DFT results

| crystal | case | functional | remark | result |
|---|---|---|---|---|
| hydroxylated α-Al$_{2}$O$_{3}$(0001) termination with 15.3 μ-OH/nm² | surface O atom (bonded to H and 2 Al, and to Hf of the adsorbate; donating 2 H bonds to O; level with the adsorbate-free surface's top heavy atom; one of 3 alike) beside intact adsorbed HfBr4, θ = 0.73 nm⁻² | r2SCAN+rVV10 | - | bond length d(O-H) 0.99 angstrom; minimum O–Al bond length 1.91 angstrom; largest bond length d(O–Al) 2.01 angstrom; bond length between surface O and adsorbate Hf 2.25 angstrom; shortest H···acceptor distance for H-bonds donated to O 2.01 angstrom |
| α-cristobalite SiO$_{2}$(101) with 4.9 Q³ silanols/nm² | O atom (in CH4AlO; bonded to H and Al; accepting an H bond from O) of the adsorbed product of the step O-AlMe2* + H2O → O-AlMe(OH)* + CH4 (earlier: AlMe3 monomer binds at O-H and loses Me as CH4), θ = 0.61 nm⁻² | r2SCAN+rVV10 | the product may have lower forms | bond length d(O-H) 0.96 angstrom; bond length d(O-Al) 1.74 angstrom; hydrogen-bond distance to the H of the donor O–H group 1.63 angstrom; Δz above the uppermost heavy atom of the adsorbate-free surface 1.2 angstrom |
| bare monoclinic HfO2(-111) | surface O atom (bonded to H and 2 Hf; 0.1 Å above the adsorbate-free surface's top heavy atom) beside reacted acetylacetone (enol) (split into C5H7O2 (on Hf) and H (on O)), coverage 0.76 per nm² | r2SCAN+rVV10 | other products may be lower | bond length d(O-H) 0.97 angstrom; minimum O–Hf bond length 2.15 angstrom; largest bond length d(O–Hf) 2.20 angstrom |